DFT results

With DFT-r2SCAN, we obtain for an O atom (bonded to 3 Ga; 2.86 Å from the defect) at an O vacancy holding two H (charge 0; as two H on metals; the missing O was bonded to 3 Ga; nearest metals Ga at 1.8 Å, Ga at 2.1 Å, Ga at 2.2 Å, Ga at 3.1 Å and Zn at 3.4 Å) in amorphous gallium zinc oxide with an atomic Ga:Zn ratio of 5:1 (remark: not checked against measurements; a learned potential made the glass; with the core hole its sign may differ) an O 1s BE shift (initial state only) vs. mean O BE of the defect-free film of -0.11 eV and an initial-state ΔBE(O 1s) vs. the same atom without the defect of 0.18 eV.
Calculations on the dissociation of adsorbed HI into adsorbed H and I on Mo(110) with 6.2 preadsorbed Br atoms per nm² (supercell area of 1.12 nm²) with RPBE//rev-vdW-DF2 (remark: the saddle is mainly another motion than the bond's breaking; the clean surface's value is doubtful) yield a difference in gas-referenced transition-state energy between the covered and clean surfaces (covered − clean) of 0.55 eV.